DFT results

r²SCAN+rVV10 predicts that VMo<sub>2</sub>TaSe<sub>8</sub> (P3m1, #156) (at the lattice parameters of VMo<sub>2</sub>TaS<sub>8</sub>) (remark: doubtful: the average over energy may be far from the value at the Fermi level itself, and can even change the other way) has a density of states within about 0.4 eV of the Fermi energy of 0.220 states/eV per atom.

DFT (PBEsol) predicts that HfNbGaC (P-6m2) has a volume of 14.9 Å³/atom.

rVV10 predicts that C<sub>11</sub>H<sub>7</sub>AuIN (P-1, #2) (at 2 GPa) (remark: doubtful: the cell isn't fully relaxed) has a lowest optical phonon frequency at Γ (imaginary shown as negative) of 27.28 cm-1.

HSE06 hybrid DFT gives Y5Se7 (C2/m) (remark: doubtful: it includes the strain energy of another functional's geometry) an enthalpy of formation of -2.13 eV/atom.